Simulation summary

Σ79 (11 1 6)[11-2] symmetric tilt grain boundary in bcc Mo; r2SCAN + Landauer transport (remark: this method missed its lab check); specific resistance 0.848 fΩ m²; average probability of electron reflection 50.5 %; Landauer conductance per unit cross-sectional area 0.5956 ×10¹⁵ S/m²
CH2CHCHC on Ru(10-11); rev-vdW-DF2; shortest C–Ru bond length between adsorbate and surface 2.08 angstrom; shortest H–Ru bond length between adsorbate and surface 2.01 angstrom; largest C-C bond length inside the adsorbate 1.48 angstrom; length of the longest C-H bond within the adsorbed species 1.15 angstrom
NF3 adsorbed on amorphous SiO2 functionalized with Si-CH3 groups at 4.1 per nm², coverage 0.69 per nm², reacted: split into CH3NF2 (with CH3 from the surface, unbound) and F (on Si), 1 F-N bond opened; RPBE-D3//r2SCAN+rVV10 (remark: not checked against measurements; one small patch, and a learned potential made the glass; other products may be lower); reactive adsorption energy relative to the gas-phase molecule (negative = exothermic) -3.11 eV
Mo_Sc defect 2.6 Å beneath the Al/Sc-terminated (111) surface of Al3Sc; BEEF-vdW on rescaled rev-vdW-DF2 geometries (remark: the same calculation in rev-vdW-DF2 missed its lab check on pure metals; run without spin, though it may be magnetic); ΔE_sub (Mo from Mo(s), Sc to Sc(s)) 0.87 eV; ΔE_seg (this site minus the equivalent site at 4.9 Å depth) -0.43 eV